At the DFT (LDA) level, ZnSc2O4 (Fd-3m) shows an average electron effective mass of 0.45 mₑ.

According to DFT (LDA), Cu2ScAlO4 (P2/m) (remark: doubtful) has an average electron effective mass of 0.58 mₑ.

According to DFT (PBEsol), LiCoOSe (R3m) (at 1.5 GPa) has an average electron effective mass of 1.86 mₑ.

At the DFT (LDA) level, PbMgSe2 (P3m1) (on the lattice of PbCdSe2) shows an average electron effective mass of 0.44 mₑ.

According to GLLB-SC, NaTaO3 (R-3) (remark: doubtful) has an average electron effective mass of 2.72 mₑ.

According to DFT (PBE), Pb5SSe4 (Immm) (+1.2% uniaxial strain along [001]) has an average electron effective mass of 0.14 mₑ.

According to GLLB-SC, HfTi3O8 (C2/m) (+3.6% shear strain between [001] and [010]) (remark: doubtful) has an average electron effective mass of 1.23 mₑ.

At the DFT (PBEsol) level, Sc2InGaO6 (R3) (+0.5% biaxial strain in the (0001) plane) shows an average electron effective mass of 0.42 mₑ.

According to DFT (PBEsol), GeSi3O8 (C2) has an average electron effective mass of 0.60 mₑ.

According to DFT (PBEsol), HfZrO4 (I41/a) has an average electron effective mass of 0.80 mₑ.

At the DFT (PBEsol) level, Sn3N4 (P31c) (remark: doubtful: the gap is so narrow that the bands may be inverted) shows an average electron effective mass of 0.09 mₑ.

At the DFT (PBE) level, rhombohedral BaTiO3 (+3% biaxial strain in the (0001) plane, other dimensions held) shows an average electron effective mass of 1.85 mₑ. In experiments on unstrained BaTiO3 (phase not stated), the electron mass is 10 m_e (smallest effective mass, slightly oxygen-deficient).

According to DFT (LDA), CsCl-type CsBr (Pm-3m) (at 3 GPa) has an average electron effective mass of 0.39 mₑ.

At the GLLB-SC level, NaInTe2 (I4/mcm) (at 0.5 GPa) shows an average electron effective mass of 0.26 mₑ.

At the r2SCAN+D3(BJ) level, MgInAlO4 (Imma) shows an average electron effective mass of 0.32 mₑ.

According to DFT (r2SCAN), K3TaO8 (I-42m) (+0.8% biaxial strain in the (001) plane) has an average electron effective mass of 1.53 mₑ.

At the DFT (r2SCAN) level, Li6BiAs (P4/mmm) shows an average electron effective mass of 0.34 mₑ.

According to GFN1-xTB (tight binding), a two-dimensional (2D) nanosheet of Mo3S5Te has an average electron effective mass of 0.59 mₑ.

At the PBE+D3 level, InAlO3 (Cc) shows an average electron effective mass of 0.38 mₑ.

According to DFT (PBE), MgCd3Zn2S6 (P3m1) (-1% biaxial strain in the (0001) plane) has an average electron effective mass of 0.16 mₑ.

According to DFT (LDA), Al6Sb5As (Pm) has an average electron effective mass of 0.13 mₑ.

At the DFT (LDA) level, Bi2InGaO6 (P-6m2) (at 6 GPa) shows an average electron effective mass of 0.37 mₑ.

According to DFT (r2SCAN), K6ZnSe4 (P63mc) (-0.75% biaxial strain in the (0001) plane) has an average electron effective mass of 0.32 mₑ.

According to DFT (PBE), LaNbO4 (Cmmm) (at 1.5 GPa) has an average electron effective mass of 0.79 mₑ.

According to DFT (PBE), Sr2BiNbO6 (Pmm2) has an average electron effective mass of 1.81 mₑ.

At the DFT (LDA) level, GeHfO4 (Cmmm) shows an average electron effective mass of 0.37 mₑ.

At the SCAN level, NaNO2 (Imm2) (+2% uniaxial strain along [010], other dimensions held) shows an average electron effective mass of 3.12 mₑ.

According to DFT (PBE), CsTlAs2F12 (P-1) (-1.2% biaxial strain in the (001) plane) has an average electron effective mass of 1.05 mₑ.

At the DFT (r2SCAN) level, Na2LaYO4 (C2/m) (remark: doubtful) shows an average electron effective mass of 0.52 mₑ.

At the PBE+D3 level, cubic K3Sb (Fm-3m) (at 3 GPa) shows an average electron effective mass of 0.17 mₑ.

According to DFT (PBEsol), GaAl3B2N6 (P3m1) has an average electron effective mass of 0.41 mₑ.

According to DFT (PBE), cubic perovskite CsCdF3 (+2% biaxial strain in the (111) plane) has an average electron effective mass of 0.41 mₑ.